compound	space group	theory	refractive index at long wavelengths	electronic permittivity	refractive index at 589 nm	birefringence at long wavelengths	birefringence at 589 nm	onset of direct absorption at 1 per μm [eV]
monoclinic AgBSe₂	P2₁	r2SCAN+rVV10 shifted to the HSE06 gap	2.63	6.94	2.94	0.359	0.544	2.18